At the MACE-MPA-0 (machine-learned potential) level, NaLaNb2O6 (P4/mmm) shows a Voigt–Reuss–Hill shear modulus of 55.64 GPa, a polycrystalline Young's modulus (Hill) of 151.8 GPa, an elastic stiffness constant C11 of 342.0 GPa, an elastic stiffness constant C12 of 94.46 GPa, an elastic stiffness constant C13 of 113.8 GPa and an elastic stiffness constant C33 of 348.4 GPa.
At the hybrid DFT (HSE06) level, orthorhombic CrSCl (Pmmn) (remark: doubtful) shows a calculated E_gap of 1.69 eV.
According to M06-HF, orthorhombic CaSn2Se3 (Immm) has a calculated E_gap of 4.58 eV.
At the LAK level, trigonal BaMnWO6 (P312) shows a largest local magnetic moment (spin contribution) of 2.903 μB.
According to PBEsol+SOC, tetragonal Fe7Co5PtNi (P4mm) has a density of states within about 0.4 eV of the Fermi energy of 0.997 states/eV per atom, a largest local magnetic moment (spin contribution) of 2.851 μB and a maximum on-site orbital magnetic moment (absolute value) of 0.072 μB.
According to PBEsol+DMFT, cubic Ti4Nb4Mo4CoCu3 (P-43m) has a maximum long-time d-shell magnetic moment in the paramagnetic phase of 0.649 μB, a largest instantaneous d-shell magnetic moment of 1.754 μB and a mass enhancement factor of 1.280.
According to SevenNet-0 (machine-learned potential), orthorhombic BaCaCd4As4 (Cmmm) has a lowest optical phonon frequency at Γ (imaginary shown as negative) of -69.57 1/cm.
At the DFT (r2SCAN) level, tetragonal SmPt2Zn2 (P4/mmm) shows a magnetization M of 1.16 μB/atom.
At the hybrid DFT (HSE06) level, orthorhombic Ag2CuSbSe4 (Fmm2) shows a calculated E_gap of 0.00 eV.
According to r2SCAN+D3(BJ), 3R β-In2Se3 has a crystal density of 6.087 g/cm³, a mean nearest-neighbour (NN) spacing of 2.704 Å, a unit cell dimension a of 3.960 Å, a cell length c of 28.12 Å and an avg. 1NN shell distance (Se site) of 2.795 Å. In experiments on it, a = 4.025, c = 28.762 Å (α (rhombohedral, R)). In experiments on In2Se3 (hexagonal), the density is 5.8 g/cm³ (298 K).
According to DFT (PBEsol), Sr2Mo3O8 (C2/m) has a calculated E_gap of 0.00 eV.
According to DFT (PBEsol), orthorhombic Ni5Cu2Au2 (Immm) (biaxially strained by +2% in the (001) plane, cell otherwise fixed) has a mean nearest-neighbour (NN) spacing of 2.501 Å, a shortest bond length from Ni to its first coordination sphere of 2.467 Å and a longest Ni–neighbour distance in the first coordination sphere of 2.702 Å.
At the LDA (VWN) level, cubic MnIn12 (Im-3) (external pressure of 2 GPa) shows a magnetization M of 0.25 μB/atom.
According to DFT (r2SCAN), tetragonal Cr3Rh4 (I4/mmm) (biaxially strained by +3% in the (001) plane, cell otherwise fixed) has a mean nearest-neighbour (NN) spacing of 2.567 Å, a shortest bond length from Rh to its first coordination sphere of 2.558 Å and a longest Rh–neighbour distance in the first coordination sphere of 2.861 Å.
At the DFT (PBEsol) level, cubic Li3TaO4 (I-43m) shows an optical transition energy (median) of 8.796 eV.
At the DFT (PBEsol) level, Nb7Pt (R-3m) shows an elastic stiffness constant C33 of 300.1 GPa, an elastic stiffness constant C44 of 75.15 GPa, a Poisson's ratio (Hill) of 0.339, an isotropic aggregate VP of 5.389 km/s, a shear sound speed (polycrystalline) of 2.661 km/s and a ΘD (elastic) of 345.1 K.
According to SevenNet-0 (machine-learned potential), hexagonal CrAl5 (P-62m) has an elastic stiffness constant C44 of 25.53 GPa, a Poisson's ratio (Hill) of 0.360, an isotropic aggregate VP of 6.083 km/s, a shear sound speed (polycrystalline) of 2.841 km/s and a ΘD (elastic) of 385.9 K.
At the DFT (PBEsol) level, triclinic NiPtCu12 (P-1) shows a formation energy of -0.03 eV atom⁻¹.
At the DFT (r2SCAN) level, tetragonal YLuZr6Cu4 (I4mm) shows a formation energy of -0.10 eV atom⁻¹.
According to AM05, orthorhombic CrB ([001]–[010] shear strain: +3%) has a density of states within about 0.2 eV of the Fermi energy of 0.669 states/eV per atom, an average Fermi velocity of 3.400 10⁵ m/s, a strain energy per atom of 5.587 meV per atom and a shear stress σs of 7.303 GPa.
At the DD-r2SCANH level, HP3-SiS2 ([110]–[001] shear strain: +1.2%) shows a calculated lowest direct bandgap of 5.077 eV.
At the hybrid DFT (HSE06) level, tetragonal BaZrN2 (P4/nmm) (remark: doubtful) shows a CBM effective mass of 0.32 m_0.
At the DFT (r2SCAN) level, LaGaH6 (R-3m) shows a crystal density of 4.715 g/cm³, a mean nearest-neighbour (NN) spacing of 1.811 Å, a unit cell dimension a of 4.566 Å, a cell length c of 12.56 Å and an average distance from the Ga site to its 6 nearest neighbors of 1.709 Å.
According to DFT (r2SCAN), orthorhombic IrPtSi2 (Pmc21) has an incompressibility of 213 GPa.
According to SevenNet-l3i5+D3(BJ) (machine-learned potential), In2Al3P5 (R3m) has a lowest optical phonon frequency at Γ (imaginary shown as negative) of 42.92 1/cm.
According to DFT (LDA), monoclinic C4H5N2O3P (P21/c) (external pressure of 3 GPa) (remark: doubtful) has a hole effective mass (harmonic mean over directions) of 2.542 m_0.
According to DFT (PBEsol), tetragonal CsLi2Br3 (P-4m2) has an elastic stiffness constant C33 of 24.63 GPa, an elastic stiffness constant C44 of 11.26 GPa, a Poisson's ratio (Hill) of 0.303, an isotropic aggregate VP of 2.865 km/s, a shear sound speed (polycrystalline) of 1.522 km/s and a ΘD (elastic) of 164.9 K.
At the DFT (r2SCAN) level, monoclinic SrTi3O7 (P21/m) (-1% axial strain in the [100] direction) shows a longest O–neighbour distance in the first coordination sphere of 2.302 Å and an average transverse strain of 0.283 %.
At the DFT (PBEsol) level, monoclinic Pt2NiAgAl8 (P2/m) shows a mean atomic volume of 14.6 Å³/atom.
According to DFT (PBEsol), rhombohedral Hg3SnSeTe3 (R3m) has a lowest optical phonon frequency at Γ (imaginary shown as negative) of 17.02 1/cm.
At the mTASK level, monoclinic NbMo2S3Se3 (Cm) shows a density of states within about 0.2 eV of the Fermi energy of 0.283 states/eV per atom.
According to rev-vdW-DF2, rhombohedral AuNCO (R-3) has a mean atomic volume of 18.2 Å³/atom.